Computed values

α-cristobalite SiO2(101) at a single-silanol coverage of 4.9 groups/nm², etch step (*O)2TiF2 + H2O(g) → (*O)TiF2(OH) + *OH (H2O breaking the Ti-O back bond; once the site has reacted with 1 HF; Ti in place of the reacting Si atom; the site also has a dative bond to *OH), 1.63 nm² slab model / HSE06-D3(BJ)//r2SCAN+rVV10 with a ωB97M-V cluster correction (remark: r2SCAN+rVV10 missed its lab check on barriers) / activation barrier (from the adsorbed state): 0.97 eV / transition-state energy (relative to the separated reactants): 0.29 eV / reverse barrier: 0.20 eV
Si(111), with one H on each top Si atom, etch step (*Si)SiH(OH)2 + H2O(g) → *SiH + SiH(OH)3(g) (H2O breaking the last Si-Si back bond), 1.15 nm² cell / RPBE//r2SCAN+rVV10 (remark: r2SCAN+rVV10 missed its lab check on barriers) / activation barrier (from the adsorbed state): 1.31 eV / transition-state energy (relative to the separated reactants): 1.18 eV / reverse barrier (from the adsorbed products): 2.11 eV